* W3MoRu2 (P4/mmm, #123), in the unit cell of Nb3MoRu2: TM density of states within about 0.2 eV of the Fermi energy 1.472 states/eV per atom
* D022 VAl3, uniaxial [100] strain of +1.6%: HSE06 density of states within about 0.2 eV of the Fermi energy 0.148 states/eV per atom, total energy per atom referenced to zero strain 2.315 meV/atom, applied uniaxial stress (σ > 0 for tension) 3.214 GPa
* SrMgAu2Ge2 (P-3m1, #164): HSE06 density of states within about 0.2 eV of the Fermi energy 0.317 states/eV per atom
* MgLaCuAu (R3m, #160), in the unit cell of MgLaPtAu: PBEsol density of states within about 0.2 eV of the Fermi energy 0.656 states/eV per atom, mean Fermi velocity ⟨vF⟩ 4.906 10⁵ m/s, unscreened plasma energy averaged over polarisation directions 4.831 eV, unscreened plasma energy in the basal plane 5.477 eV, c-axis unscreened plasma energy 3.167 eV, ρ0λ averaged over transport directions 11.94 10⁻¹⁶ Ω m²
* ScHfIrRh (F-43m, #216): r2SCAN density of states within about 0.2 eV of the Fermi energy 0.599 states/eV per atom, mean Fermi velocity ⟨vF⟩ 5.307 10⁵ m/s, unscreened plasma energy averaged over polarisation directions 5.625 eV, ρ0λ averaged over transport directions 9.587 10⁻¹⁶ Ω m²
* LaCuPb (P63mc, #186): LDA density of states within about 0.2 eV of the Fermi energy 0.195 states/eV per atom
* CuGeBi (F-43m): optB88-vdW density of states within about 0.2 eV of the Fermi energy 0.348 states/eV per atom, mean Fermi velocity ⟨vF⟩ 6.697 10⁵ m/s
* InTi2C (R3m, #160): PBEsol density of states within about 0.2 eV of the Fermi energy 0.322 states/eV per atom, mean Fermi velocity ⟨vF⟩ 4.281 10⁵ m/s
* FeGa (Pm-3m, #221): WC density of states within about 0.2 eV of the Fermi energy 1.159 states/eV per atom, mean Fermi velocity ⟨vF⟩ 2.800 10⁵ m/s, spin polarization near EF -73.74 %, largest single-site spin moment (m_max) 0.714 μ_B
* CaNi2AgZn2 (P-3m1), on the lattice of CaAu2AgZn2: r2SCAN density of states within about 0.2 eV of the Fermi energy 0.552 states/eV per atom
* SrLi2Al3 (P6/mmm): LDA density of states within about 0.2 eV of the Fermi energy 0.404 states/eV per atom
* Pt (I4/mmm, #139): HSE12 density of states within about 0.2 eV of the Fermi energy 0.707 states/eV per atom, mean Fermi velocity ⟨vF⟩ 10.67 10⁵ m/s
* ZrAu3 (P63/mmc, #194): WC density of states within about 0.2 eV of the Fermi energy 0.672 states/eV per atom
* ZrSe (P4/nmm, #129): WC density of states within about 0.2 eV of the Fermi energy 0.645 states/eV per atom
* TiMo7 (P4/mmm, #123): HISS (remark: doubtful: the k-mesh, or the interpolation on it, may be too coarse) density of states within about 0.2 eV of the Fermi energy 0.359 states/eV per atom
* InAu2Sb (R-3m): optB86b-vdW density of states within about 0.2 eV of the Fermi energy 0.451 states/eV per atom, mean Fermi velocity ⟨vF⟩ 10.74 10⁵ m/s
* PbHgSn2Se4 (Pmmm, #47): TM density of states within about 0.2 eV of the Fermi energy 0.141 states/eV per atom
* full-Heusler MnRh2Sn: r2SCAN density of states within about 0.2 eV of the Fermi energy 0.296 states/eV per atom, mean Fermi velocity ⟨vF⟩ 6.257 10⁵ m/s, spin polarization near EF 59.45 %, largest single-site spin moment (m_max) 4.093 μ_B
* W2RuPt (P4/mmm, #123): HSE06 density of states within about 0.2 eV of the Fermi energy 0.350 states/eV per atom, mean Fermi velocity ⟨vF⟩ 8.409 10⁵ m/s
* Sr2CuO4 (I4/mmm): r2SCAN density of states within about 0.2 eV of the Fermi energy 0.333 states/eV per atom
* CuTiF6 (Fm-3m, #225): PBEsol+SOC density of states within about 0.2 eV of the Fermi energy 0.447 states/eV per atom, largest single-site spin moment (m_max) 0.770 μ_B, largest absolute orbital contribution to an atom's magnetic moment 0.120 μ_B
* TaPt (P4/nmm, #129): r2SCAN+D3(BJ) density of states within about 0.2 eV of the Fermi energy 0.422 states/eV per atom, mean Fermi velocity ⟨vF⟩ 6.049 10⁵ m/s
* PdCu2Sn2 (P-6m2, #187): LDA density of states within about 0.2 eV of the Fermi energy 0.274 states/eV per atom, GH 36.50 GPa, E_VRH 99.41 GPa, second-order elastic constant C11 171.4 GPa, second-order elastic constant C12 122.1 GPa, second-order elastic constant C13 59.50 GPa
* YCu4Si2 (I4/mmm): r2SCAN+SOC density of states within about 0.2 eV of the Fermi energy 0.284 states/eV per atom